1. β-Ga2O3 (space group C2/m), Mg on Ga's site, charge 0, spin 1/2, on the Ga site with 6 O at a mean 2.00 Å, about C1 symmetry, nucleus: Mg with 6 O at 1.98 to 2.15 Å, part of the defect, 2.15 Å from the atom with the most spin: HSE06 hybrid DFT (remark: the isotropic part lacks core polarization) ²⁵Mg isotropic hyperfine coupling constant 1.95 MHz, axial component b of the ²⁵Mg hyperfine tensor (A∥ = A_iso + 2b) -0.28 MHz
2. MgO (space group Fm-3m), vacancy of Mg, charge +2, spin 2, about D4h symmetry, nucleus: Mg with 6 O at 2.07 to 2.14 Å, 2.14 Å from the atom with the most spin, mean of 8 alike: r2SCAN on HSE06 geometries (remark: HSE06, which gave the structure, may spread the hole too far; the isotropic part lacks core polarization) ²⁵Mg isotropic hyperfine coupling constant 0.74 MHz, axial component b of the ²⁵Mg hyperfine tensor (A∥ = A_iso + 2b) -0.04 MHz
3. rutile (TiO₂), Mg-for-Ti substitution (Mg_Ti), charge -1, spin 1/2, about Cs symmetry, nucleus: Mg with 6 O at 2.03 to 2.08 Å, part of the defect, 2.08 Å from the atom with the most spin: PBEsol on HSE06 geometries (remark: this charge is never the stable one; the isotropic part lacks core polarization) ²⁵Mg isotropic hyperfine coupling constant 1.80 MHz, axial component b of the ²⁵Mg hyperfine tensor (A∥ = A_iso + 2b) -0.19 MHz
4. monoclinic ZrO₂ (space group P2₁/c), Mg-for-Zr substitution (Mg_Zr), charge -1, spin 1/2, about C1 symmetry, nucleus: Mg with 6 O at 2.02 to 2.23 Å, part of the defect, 2.18 Å from the atom with the most spin: PBEsol on HSE06 geometries (remark: this charge is never the stable one; the isotropic part lacks core polarization) ²⁵Mg isotropic hyperfine coupling constant 2.00 MHz, axial component b of the ²⁵Mg hyperfine tensor (A∥ = A_iso + 2b) -0.17 MHz
5. wurtzite GaN (space group P63mc), Mg on Ga's site next to a vacancy of Ga, charge -1, spin 3/2, about C1 symmetry, nucleus: Mg with 4 N at 2.01 to 2.06 Å, part of the defect, 2.01 Å from the atom with the most spin: r2SCAN on HSE06 geometries (remark: the isotropic part lacks core polarization) ²⁵Mg isotropic hyperfine coupling constant 1.26 MHz, axial component b of the ²⁵Mg hyperfine tensor (A∥ = A_iso + 2b) -0.13 MHz
6. β-Si₃N₄, Mg-for-Si substitution (Mg_Si), charge 0, spin 1, about Cs symmetry, nucleus: Mg with 4 N at 1.91 to 2.02 Å, part of the defect, 1.98 Å from the atom with the most spin: r2SCAN on HSE06 geometries (remark: the isotropic part lacks core polarization) ²⁵Mg isotropic hyperfine coupling constant 2.68 MHz, axial component b of the ²⁵Mg hyperfine tensor (A∥ = A_iso + 2b) -0.04 MHz
7. ZnGaInO₄ (space group P2/m), defect pair of a Mg-for-Zn substitution and antisite Zn on the Ga sublattice (Mg_Zn–Zn_Ga), Ga and Zn ordered in rows, charge 0, spin 1/2, about C1 symmetry, nucleus: Mg with 5 O at 1.96 to 2.10 Å, part of the defect, 2.04 Å from the atom with the most spin: PBEsol on HSE06 geometries (remark: the isotropic part lacks core polarization) ²⁵Mg isotropic hyperfine coupling constant 1.67 MHz, axial component b of the ²⁵Mg hyperfine tensor (A∥ = A_iso + 2b) -0.14 MHz
8. α-quartz SiO₂ (space group P3₂21), defect pair of a C-for-O substitution and a Mg-for-Si substitution (C_O–Mg_Si), charge -1, spin 1/2, about C1 symmetry, nucleus: Mg with 3 O at 1.85 to 2.41 Å and 1 C at 2.06 Å, part of the defect, 2.06 Å from the atom with the most spin: PBEsol on HSE06 geometries (remark: the isotropic part lacks core polarization) ²⁵Mg isotropic hyperfine coupling constant 7.71 MHz, axial component b of the ²⁵Mg hyperfine tensor (A∥ = A_iso + 2b) -0.31 MHz
9. bixbyite In₂O₃ (space group Ia-3), defect pair of a Mg-for-In substitution and a missing In atom (Mg_In–v_In), charge 0, spin 1, on the In site with 6 O at a mean 2.18 Å and the In site with 6 O at a mean 2.19 Å, about C1 symmetry, nucleus: Mg with 5 O at 2.00 to 2.16 Å, part of the defect, 2.84 Å from the atom with the most spin: DD-PBE0 on HSE06 geometries (remark: the isotropic part lacks core polarization) ²⁵Mg isotropic hyperfine coupling constant 0.16 MHz, axial component b of the ²⁵Mg hyperfine tensor (A∥ = A_iso + 2b) -0.15 MHz
10. 4H-SiC, defect pair of a Mg-for-Si substitution and a missing Si atom (Mg_Si–v_Si), 4H polytype, charge +1, spin 3/2, on the quasi-cubic site of Si and the quasi-cubic site of Si, about C1 symmetry, nucleus: Mg with 4 C at 2.10 to 2.49 Å, part of the defect, 3.6 Å from the atom with the most spin: HSE06 hybrid DFT (remark: a state with opposed spins is lower; the ground state is unsure; the isotropic part lacks core polarization) ²⁵Mg isotropic hyperfine coupling constant 3.03 MHz, axial component b of the ²⁵Mg hyperfine tensor (A∥ = A_iso + 2b) -1.02 MHz
11. diamond (C), substitutional Mg dopant (Mg_C), charge 0, spin 1, about C3v symmetry, nucleus: Mg with 12 C at 1.83 to 2.56 Å, part of the defect, 1.86 Å from the atom with the most spin: HSE06 hybrid DFT (remark: the isotropic part lacks core polarization) ²⁵Mg isotropic hyperfine coupling constant 12.5 MHz, axial component b of the ²⁵Mg hyperfine tensor (A∥ = A_iso + 2b) 3.83 MHz